DFT results

Cd5S3SeTe(010) surface (Imm2, no. 44), slab thickness = 6.4 Å
functional: HSE06 hybrid DFT
nearest-neighbor distance averaged over all atoms: 2.543 Å
height difference between the highest and lowest nuclei in the film: 5.024 Å
shortest interatomic distance: 2.480 Å

Mo3Nb2Ta(101) surface (P4/mmm, no. 123), slab thickness = 9.1 Å
functional: r2SCAN meta-GGA
nearest-neighbor distance averaged over all atoms: 2.674 Å
height difference between the highest and lowest nuclei in the film: 7.772 Å
shortest interatomic distance: 2.599 Å

GaZnIr2(110) surface (P4/mmm, no. 123), slab thickness = 12.7 Å
functional: r2SCAN meta-GGA
nearest-neighbor distance averaged over all atoms: 2.568 Å
height difference between the highest and lowest nuclei in the film: 10.94 Å
shortest interatomic distance: 2.517 Å

V3Cu2 (I4/mmm), (001) surface, 6.9 Å film
functional: r2SCAN meta-GGA
nearest-neighbor distance averaged over all atoms: 2.550 Å
height difference between the highest and lowest nuclei in the film: 5.639 Å
shortest interatomic distance: 2.532 Å

RhSrAs(11-20) surface (P63/mmc, no. 194), slab thickness = 8.3 Å
functional: r2SCAN meta-GGA
nearest-neighbor distance averaged over all atoms: 2.606 Å
height difference between the highest and lowest nuclei in the film: 6.309 Å
shortest interatomic distance: 2.302 Å

Cu3Ca2, film with its surfaces parallel to the (10-10) planes, roughly 11 Å in thickness, outermost Ca sites occupied by Eu
functional: DFT (PBEsol)
nearest-neighbor distance averaged over all atoms: 2.567 Å
distance between the outermost atomic planes: 9.215 Å
distance from a substituent to the closest unsubstituted atom of the slab: 2.867 Å

dipotassium trisulfide(100) surface (Cmc21, no. 36), slab thickness = 14.3 Å
functional: HSE06 hybrid DFT
nearest-neighbor distance averaged over all atoms: 2.502 Å
height difference between the highest and lowest nuclei in the film: 14.06 Å
shortest interatomic distance: 2.052 Å

SnAu2Mg(110) surface (Fm-3m, no. 225), slab thickness = 4.8 Å
functional: r2SCAN meta-GGA
nearest-neighbor distance averaged over all atoms: 2.841 Å
height difference between the highest and lowest nuclei in the film: 2.814 Å
shortest interatomic distance: 2.812 Å

InZnMg3(001) surface (C2/m, no. 12), slab thickness = 9.3 Å
functional: DFT (PBEsol)
nearest-neighbor distance averaged over all atoms: 2.777 Å
height difference between the highest and lowest nuclei in the film: 7.841 Å
shortest interatomic distance: 2.484 Å

ZrCaP(100) surface (P4/nmm, no. 129), slab thickness = 6.2 Å
functional: r2SCAN meta-GGA
nearest-neighbor distance averaged over all atoms: 2.812 Å
height difference between the highest and lowest nuclei in the film: 4.352 Å
shortest interatomic distance: 2.660 Å

cubic BiRb3(110) surface, slab thickness = 12.6 Å
functional: HSE06 hybrid DFT
nearest-neighbor distance averaged over all atoms: 3.787 Å
height difference between the highest and lowest nuclei in the film: 10.67 Å
shortest interatomic distance: 3.726 Å

AlNaSe2(010) surface (C2/c, no. 15), slab thickness = 13.2 Å
functional: HSE06 hybrid DFT
nearest-neighbor distance averaged over all atoms: 2.540 Å
height difference between the highest and lowest nuclei in the film: 11.78 Å
shortest interatomic distance: 2.393 Å

SbSe2 (P-3m1, no. 164), two-dimensional structure, layer count 5
functional: r2SCAN+D3(BJ)
nearest-neighbor distance averaged over all atoms: 2.771 Å
distance between the outermost atomic planes: 28.18 Å
mean interlayer d-spacing: 6.216 Å

CsAlTe2 (I4/mcm), (100) surface, 9.0 Å film
functional: HSE06 hybrid DFT
nearest-neighbor distance averaged over all atoms: 2.882 Å
height difference between the highest and lowest nuclei in the film: 7.456 Å
shortest interatomic distance: 2.640 Å

Nb5Ni, (010) film, about 13 Å thick ({110} on the underlying cubic axes), with V for the outermost Nb
functional: DFT (PBEsol)
nearest-neighbor distance averaged over all atoms: 2.612 Å
distance between the outermost atomic planes: 10.61 Å
distance from a substituent to the closest unsubstituted atom of the slab: 2.519 Å

NdSBr(010) surface (P21/c, no. 14), slab thickness = 7.0 Å
functional: DFT (PBEsol)
nearest-neighbor distance averaged over all atoms: 2.682 Å
height difference between the highest and lowest nuclei in the film: 5.869 Å
shortest interatomic distance: 2.553 Å